Calculated properties

Within HSE06 hybrid DFT, interstitial H near the interface of SiO2 on Si0.75Ge0.25(110) strained to Si (1.3 Å inside a-SiO2 from interface 1, coordinated by 1 O (q = +1) or 1 Si (q = -1)) (remark: one site in one model; a metastable level; its rebonding leaves an atom further out short of a bond; this method missed its lab check) is found to have an energy of the +1/0 transition level relative to the valence-band edge of Si0.75Ge0.25 of 0.67 eV, a conduction band minimum of Si0.75Ge0.25 minus the (+1/0) charge transition level of 0.23 eV, a defect level (+1/0) above E_V of a-SiO2 of 4.48 eV, an E_CBM(a-SiO2) − ε(+1/0) of 2.99 eV, an energy of the 0/-1 transition level relative to the valence-band edge of Si0.75Ge0.25 of 0.26 eV and a conduction band minimum of Si0.75Ge0.25 minus the (0/-1) charge transition level of 0.63 eV.
Within HSE06 hybrid DFT, an O vacancy close to the interface of a HfO2/SiO2 gate stack on Si0.75Ge0.25(001) biaxially strained to match Si (2.5 Å deep in a-SiO2 from interface 1 (top (001) surface of Si0.75Ge0.25), 2-fold Si-coordinated site) (remark: one site in one model; one charge is only metastable; this method missed its lab check) is found to have an energy of the +2/+1 transition level relative to the valence-band edge of Si0.75Ge0.25 of -0.21 eV, a conduction band minimum of Si0.75Ge0.25 minus the (+2/+1) charge transition level of 1.12 eV, a defect level (+2/+1) above E_V of a-SiO2 of 3.82 eV, an E_CBM(a-SiO2) − ε(+2/+1) of 3.65 eV, a defect level (+2/+1) above E_V of a-HfO2 of 3.24 eV and an E_CBM(a-HfO2) − ε(+2/+1) of 2.31 eV.